DFT results

glassy InGaZnO<sub>4</sub>, Ga atom (bonded to 5 O; to 4 O without the defect; 2.53 Å from the defect) (the lower in coupling of 2 such) at interstitial H (charge -1; as a hydroxyl; nearest metals Ga at 2.5 Å, Ga at 2.5 Å, Ga at 2.8 Å, Ga at 2.9 Å and In at 3.0 Å) | DFT (r2SCAN) (remark: such values missed their lab check; a learned potential made the glass; metals trap two of the electrons, and in HSE06 such forms are almost never as stable as charge +1; includes a lasting rearrangement of the glass) | quadrupole coupling C_Q of ⁷¹Ga: 11.5 MHz | field-gradient asymmetry η: 0.71